InGaZnO4 with an amorphous structure, O atom (bonded to 1 In and 2 Ga; 2.78 Å from the defect) at an O vacancy holding one H (charge +1; as H on metal; the missing O was bonded to 2 Ga and 1 Zn; nearest metals Ga at 1.8 Å, Zn at 1.8 Å, Ga at 2.9 Å, Zn at 3.8 Å and Ga at 3.9 Å) by DFT-r2SCAN (remark: such values missed their lab check; a learned potential made the glass) → NQCC C_Q for ¹⁷O 6.47 MHz, EFG asymmetry parameter η 0.17